Pd7Sn4Pb4 intermetallic (No. 6) | LDA (remark: doubtful: it includes the strain energy of another functional's geometry) | formation energy referenced to the P2/m phases of Pd7Sn8 and Pd7Pb8 15.78 meV atom⁻¹